## gas-phase reaction [Y(NHtBu)3]2 → 2 Y(NHtBu)3
ωB97M-V//PBE0-D3(BJ) results
remark: not checked against measurements
enthalpy of dissociation at 298 K: 259.9 kJ/mol
ΔG_rxn at 298 K and 1 bar: 201 kJ/mol
ΔG_rxn at 500 K and 1 bar: 158 kJ/mol
ΔG_rxn at 700 K and 1 bar: 116 kJ/mol